Calculated properties

crystal & space group & system & method & remark & result \\
\hline
Hf4NbCN4 & R3m & neutral H interstitial, 30-atom cell & r2SCAN-L & - & density of states within about 0.4 eV of the Fermi level 0.300 states/eV per atom \\
Sr4Au3Bi & I4/mmm & - & vdW-DF3-opt2 & - & density of states within about 0.4 eV of the Fermi level 0.494 states/eV per atom \\
Nb4CuSi & P4/mcc & - & optB86b-vdW & - & density of states within about 0.4 eV of the Fermi level 0.898 states/eV per atom \\
VW4Ge2Si8 & Fmm2 & neutral W vacancy (next to 1 Ge and 9 Si), 45-atom cell & r²SCAN & - & density of states within about 0.4 eV of the Fermi level 0.250 states/eV per atom \\
Pd5Au & C2/m & - & r²SCAN & - & density of states within about 0.4 eV of the Fermi level 1.518 states/eV per atom \\
Zn7Al & P-6m2 & substitutional cadmium on the zinc site (site 3 of 3), 1/21 substitution & HSE06 & - & density of states within about 0.4 eV of the Fermi level 0.181 states/eV per atom \\
IrPtNi4Al6 & P1 & Hg substituting for Al (site 4 of 6), 1 in 18 & optB88-vdW & - & density of states within about 0.4 eV of the Fermi level 0.381 states/eV per atom \\
B2 nickel monoaluminide & Pm-3m & - & LDA & - & density of states within about 0.4 eV of the Fermi level 0.416 states/eV per atom \\
La6SbTe3S2 & C2/m & - & PBEsol & - & density of states within about 0.4 eV of the Fermi level 0.535 states/eV per atom; shear modulus (Hill average) 32.68 GPa; Young's modulus (Hill average) 84.31 GPa; Poisson's ratio (Hill average) 0.290; longitudinal speed of sound in a polycrystal 4.128 km/s; transverse speed of sound in a polycrystal 2.246 km/s \\
Zr2NbSb & P4/mmm & - & PBEsol & - & density of states within about 0.4 eV of the Fermi level 0.672 states/eV per atom; shear modulus (Hill average) 64.73 GPa; Young's modulus (Hill average) 166.6 GPa; elastic constant C11 201.6 GPa; elastic constant C12 111.7 GPa; elastic constant C13 79.77 GPa \\
MnRhCoGe & F-43m & Ga substituting for Co, 25% Ga & HSE06 & - & density of states within about 0.4 eV of the Fermi level 0.264 states/eV per atom; spin polarisation near the Fermi level 31.59 %; net spin moment of the cell 21.62 μB; largest spin moment on one atom 4.039 μB \\
Zr2Ti3NbN6 & P3m1 & - & LDA & - & density of states within about 0.4 eV of the Fermi level 0.400 states/eV per atom \\
Sc3O & P6_3/mcm & neutral oxygen vacancy, 24-atom simulation cell & r²SCAN & - & density of states within about 0.4 eV of the Fermi level 1.119 states/eV per atom \\
Pd7ZnAs2Te2 & C2/m & substitutional nickel on the palladium site (6-fold site), 1/28 substitution & HSE06 & - & density of states within about 0.4 eV of the Fermi level 0.322 states/eV per atom \\
BaW4O12 & Im-3m & substitutional titanium on the tungsten site, 1/8 substitution & rev-vdW-DF2 & - & density of states within about 0.4 eV of the Fermi level 0.121 states/eV per atom \\
FePtPdNi & Amm2 & - & BEEF-vdW & - & density of states within about 0.4 eV of the Fermi level 0.943 states/eV per atom; spin polarisation near the Fermi level -58.78 %; largest spin moment on one atom 3.130 μB \\
Y3Fe4Ga4 & I-43m & - & HSE06 & - & density of states within about 0.4 eV of the Fermi level 0.516 states/eV per atom; spin polarisation near the Fermi level -19.72 %; largest spin moment on one atom 2.818 μB \\
YPt6B2 & P-31m & substitutional gallium on the boron site, 1/6 substitution & r2SCAN+SOC & - & density of states within about 0.4 eV of the Fermi level 0.302 states/eV per atom \\
Au2ZnGa2 & P6_3/mmc & - & optB88-vdW & - & density of states within about 0.4 eV of the Fermi level 0.359 states/eV per atom \\
Ta2W2MoSi10 & Fmm2 & substitutional tin on the tantalum site (site 1 of 2), 1/6 substitution & r²SCAN & - & density of states within about 0.4 eV of the Fermi level 0.171 states/eV per atom \\
BaPtSn3 & I4mm & substitutional arsenic on the tin site (8-fold site), 1/15 substitution & HSE06 & - & density of states within about 0.4 eV of the Fermi level 0.295 states/eV per atom \\
TiIrAl5 & P4/mmm & substitutional ruthenium on the iridium site, 1/4 substitution & PBEsol & - & density of states within about 0.4 eV of the Fermi level 0.431 states/eV per atom \\
W2TiMoSi4 & Pmm2 & - & PBEsol & - & density of states within about 0.4 eV of the Fermi level 0.530 states/eV per atom \\
RhPd12Ag3 & P4/mmm & neutral palladium vacancy (site 4 of 5), 32-atom simulation cell & r²SCAN & doubtful & density of states within about 0.4 eV of the Fermi level 0.966 states/eV per atom; spin polarisation near the Fermi level -26.25 %; net spin moment of the cell 8.817 μB \\